DFT results

wurtzite AlN, substitutional bismuth impurity at the aluminum site, neutral defects, 1 × 10²⁰ cm⁻³, directionally averaged / r2SCAN + T-matrix and Boltzmann transport (remark: this method missed its lab check) / lattice thermal conductivity at 300 K (with only the defect's mass change): 118 W/(m K) / lattice thermal conductivity at 300 K (with only the defect's force-constant change): 140 W/(m K)
ABC-type thermal ALD of Mo on Mo(110) (A = Mo(CO)₆, B = HI, C = H₂), doses: 10 Pa for 2 s then 100 Pa for 10 s then 100 Pa for 10 s, with 5 s purges / a mean-field microkinetic model on rev-vdW-DF2 (worse than guessing on published processes) (remark: this model missed its lab check; the model has no sink for the precursor's carbon, so any that stays limits growth; saturation is unsure, as dense layers rebuild the surface; unlimited, CVD-like growth from an endless supply of gas, with solid C favoured) / net Mo growth per cycle (200 °C): 85 atoms/nm² / net Mo growth per cycle (400 °C): 24000 atoms/nm²
hydroxylated α-Al2O3(0001), with 15.3 bridging OH per nm², reaction (O)2AlEt* + H2O → (O)2Al(OH)* + C2H6 (co-reactant's ligand exchange; following O-H* + AlEt3 → O-AlEt2* + C2H6 and then O-H* + O-AlEt2* → (O)2AlEt* + C2H6; the grafted Al is bonded to one Al, two O and one OH of the surface), 1.37 nm² cell / r2SCAN+rVV10 / zero-point correction to the adsorption energy before reaction: 0.09 eV / zero-point correction to the reaction energy (from the separated reactants to the separated products): 0.07 eV
quartz (silica) (No. 154), Be(Si) / DFT (r2SCAN) (remark: this charge state isn't settled) / Bader charge of the Be atom (defect charge +3): 1.78 e / Bader charge of the Be atom (defect charge +2): 1.77 e / Bader charge of the Be atom (defect charge 0): 1.77 e
a-InGaZnO₄ (low density, 5.53 g/cc), O atom (neighbours Ga at 1.88 Å (which has 3 O), Ga at 1.89 Å (4 O), In at 2.20 Å (5 O); 2.45 Å from the defect) at an O vacancy (charge +1; the missing O was bonded to 2 In and 2 Ga; nearest metals Ga at 1.9 Å, In at 2.1 Å, Ga at 2.5 Å, In at 2.6 Å and Ga at 3.4 Å) / LAK on r2SCAN geometries (remark: not checked against measurements; a learned potential made the glass; this form is never the stable one in HSE06) / isotropic ¹⁷O hyperfine coupling: -48.1 MHz / principal ¹⁷O hyperfine value (smallest in size): -38.4 MHz / principal ¹⁷O hyperfine value (middle in size): -38.6 MHz / principal ¹⁷O hyperfine value (largest in size): -67.3 MHz
reaction AlI* + H* → Al* + HI* on Al/Rh-terminated RhAl(110) / RPBE//rev-vdW-DF2 (remark: probably too high; only an estimate, as no saddle converged) / activation barrier from the separately adsorbed reactants: 2.24 eV
gaseous C6F4 (SMILES Fc1c#cc(F)c(F)c1F) / ωB97M-V//ωB97X-D3(BJ) (remark: not checked against measurements) / adiabatic ionization energy: 9.75 eV
BC* dissociation into B* and C* on the Al-terminated RuAl(100) surface / harmonic transition-state theory on optB88-vdW//rev-vdW-DF2 (remark: the same calculation in rev-vdW-DF2 missed its lab check on barriers) / log10 of the forward rate constant in s⁻¹ (200 °C): -10.0 / log10 of the forward rate constant in s⁻¹ (300 °C): -6.0 / log10 of the forward rate constant in s⁻¹ (400 °C): -3.2 / log10 of the backward rate constant in s⁻¹ (300 °C, per site at unit coverages): 7.0
YF₃(010), reaction Y* + 3 F* + 3 Al(CH3)3(g) → Y vacancy + Y(CH3)3(g) + 3 AlF(CH3)2(g) at a top Y atom (originally bonded to 8 F), 1.66 nm² cell / ωB97M-V//r2SCAN+rVV10 (remark: r2SCAN+rVV10 missed its lab check on which materials etch) / overall reaction energy per atom removed: 8.51 eV
α-Si3N4 (P31c), H on N's site, on the 2a site with 3 Si neighbours at a mean 1.73 Å / DFT (r2SCAN) / distance from the H atom to its nearest neighbour, Si (charge +2): 1.92 Å / displacement of the H atom from the lattice site (charge +2): 0.03 Å / distance from the H atom to its nearest neighbour, Si (charge 0): 1.41 Å / displacement of the H atom from the lattice site (charge 0): 0.67 Å / distance from the H atom to its nearest neighbour, Si (charge -1): 1.45 Å / displacement of the H atom from the lattice site (charge -1): 0.85 Å
adsorbed Ni(CH₃N(CH₂)CH₂CH₂N(CH₃)CH₃) fragment on the mixed Ni–Si-terminated (111) facet of NiSi / RPBE//rev-vdW-DF2 (remark: the same calculation in rev-vdW-DF2 missed its lab check) / formation energy (against Ni(s), CH4(g), NH3(g) and H2(g)): 6.25 eV
*CH₂ + *O → *CH + *OH on Ru(101̄5) / RPBE//rev-vdW-DF2 / activation barrier from the separately adsorbed reactants: 1.45 eV